Simulation summary

Compound, Space group, System, Method, Remark, Result, measured
Cu3In, Pm-3m, with the lattice vectors of Ag3In, HSE06, -, min. optical phonon freq. at Γ (imag. as negative) -25.53 cm⁻¹, -
CuIr2Sc3, P4/mmm, -, HISS, -, average volume per atom 16.8 A^3/atom, -
BaBi2O2S3Sr, Cm, -, MACE-MPA-0 (machine-learned potential), -, G_VRH 16.90 GPa; E_Hill 43.01 GPa; VRH Poisson's ratio 0.272; longitudinal sound speed in the polycrystalline material 3.064 km/s; transverse sound velocity v_t of the polycrystalline aggregate 1.713 km/s; θ_D from the mean sound velocity 194.9 K, -
CdCs2S2, Ibam, "(010) in-plane biaxial strain of +1.6%, no out-of-plane cell relaxation", r2SCAN, -, elastic strain energy 2.767 meV/atom; average in-plane stress (tensile positive) 0.751 GPa, -
Nb6PtW, I4/mmm, -, HSE06, without LO-TO splitting, highest Γ-point phonon frequency 249 cm⁻¹, -
Al2Fe3Ga, P4/mmm, "(001) in-plane biaxial strain of -3.6%, no out-of-plane cell relaxation", r2SCAN, doubtful: it relaxed to a cell whose proportions differ from the given one's by over 8%, calculated energy band gap 0.00 eV, -
AgAu3, I4/mmm, -, r2SCAN, -, "near-Fermi-level density of states (DOS, window half-width ≈ 0.2 eV) 0.262 states/eV per atom; average v_F 12.86 10⁵ m/s; ħω_p (directional average) 8.318 eV; unscreened plasma energy in the basal plane 8.221 eV; Drude plasma frequency for light polarized along c 8.508 eV; orientation-averaged ρλ product 9.678 10⁻¹⁶ Ω m²", -
Ba2Br6CsTl, R3, -, PET-OMat-S (machine-learned potential), -, c44 6.50 GPa; VRH Poisson's ratio 0.351; longitudinal sound speed in the polycrystalline material 2.291 km/s; transverse sound velocity v_t of the polycrystalline aggregate 1.097 km/s; θ_D from the mean sound velocity 101.7 K, -
B2Ga2In3P7, R3m, -, GFN1-xTB (tight binding), without LO-TO splitting, highest Γ-point phonon frequency 666 cm⁻¹, -
Al3GaPSb3, Pm, -, r2SCAN, -, mass per unit volume 4.224 g/cm^3; average nearest-neighbour interatomic distance 2.528 angstrom; a-axis length 5.979 angstrom; unit-cell edge length b 4.234 angstrom; length of lattice vector c 8.491 angstrom; β (conventional cell) 90.07 deg, -
Se2TlY, P63/mmc, "(0001) in-plane biaxial strain of +2%, no out-of-plane cell relaxation", r2SCAN, -, average nearest-neighbour interatomic distance 3.024 angstrom; min. Y–1NN distance 2.906 angstrom; distance from Y to its farthest first-shell neighbor 2.906 angstrom, -
LuNaPo2, R-3m, +0.8% strain applied along the [11-20] axis, r2SCAN, -, "min. optical phonon freq. at Γ (imag. as negative) 68.99 cm⁻¹; average ε_∞ 7.712; n_avg (long-wavelength limit, mean over directions) 2.777", -
Al2As3In2P, P-4m2, (110) plane strained biaxially by -1%, HSE12, -, calculated energy band gap 1.98 eV, -
Ge6SSeTe4, P3m1, "(0001) in-plane biaxial strain of -3%, no out-of-plane cell relaxation", r²SCAN+rVV10, -, elastic strain energy 19.54 meV/atom; average in-plane stress (tensile positive) -4.178 GPa, -
NiAs-type PtSn, P63/mmc, (11-20) plane strained biaxially by +0.8%, WC, -, min. optical phonon freq. at Γ (imag. as negative) 78.65 cm⁻¹, -
Al4AsP2Sb, Pmm2, -, GFN1-xTB (tight binding), without LO-TO splitting, highest Γ-point phonon frequency 409 cm⁻¹, -
cristobalite-type boron arsenate, -, (110) plane strained biaxially by +1.2%, evGW0@r²SCAN, -, calculated energy band gap 8.35 eV, -
IrTe2Tl, P-3m1, with the lattice vectors of KIrTe2, r2SCAN, -, average nearest-neighbour interatomic distance 2.900 angstrom; avg. NN distance at the Tl site (14 neighbors) 3.812 angstrom, -
AlCZr6, R-3, with the lattice vectors of Zr6AlO, PBEsol, -, resistivity ρ at 300 K 109.6 μΩ·cm, -
Hg2MgSe5Zn2, Imm2, -, HSE06, -, calculated E_g^dir 1.104 eV, -
BiSbTi2Zr2, Cmcm, -, r2SCAN, doubtful: the cell and its end members may not have kept one structure, energy relative to the composition-weighted average of TiZrBi and TiZrSb in their I4/mmm forms 4.968 meV/atom, -
GaGd3O6, R3, -, PBEsol, doubtful, electron effective mass m* 7.88 m_e, -
hexagonal GeMn3, P63/mmc, -2.25% strain applied along the [0001] axis, r2SCAN, -, average strain perpendicular to the loading direction 0.407 %, -
RuAgZnSn, F-43m, -, WC, -, calculated energy band gap 0.00 eV, -
BaGa2LaPd2, P-3m1, -, PET-MAD-S 1.6 (machine-learned potential), -, E_form -0.80 eV atom⁻¹, -
silver indium telluride (AgInTe2), R3m, -, PBEsol, "doubtful; metallic, and in good metals electrons carry most of the heat; the lattice part leaves out scattering by electrons, so may be too high", c-axis phonon thermal conductivity κ_ph at T = 300 K 1.548 W/mK, "AgInTe2 (chalcopyrite, I-42d): thermal conductivity = 0.015 W/(cm K)"
Cs3RbTe2, P-4m2, -1.5% biaxial strain in the (001) plane, r2SCAN, -, static dielectric constant 5.8, -
B6Nb2W, R-3m, -, HSE06, -, "near-Fermi-level density of states (DOS, window half-width ≈ 0.2 eV) 0.341 states/eV per atom", -
AlInZr4, P-6m2, -, HSE06, -, bulk modulus K 107 GPa, -
LaPtSi, I41md, -, SCAN+rVV10, -, average volume per atom 21.7 A^3/atom, -
Cu2Ga2ScZr, P-6m2, -, r2SCAN, -, ρλ along the c-axis 10.18 10⁻¹⁶ Ω m², -
ditungsten nitride (W2N), P63/mmc, "(10-10) in-plane biaxial strain of +4.5%, no out-of-plane cell relaxation", PBEsol, -, "near-Fermi-level density of states (DOS, window half-width ≈ 0.2 eV) 0.620 states/eV per atom; elastic strain energy 116.6 meV/atom; average in-plane stress (tensile positive) 31.08 GPa", -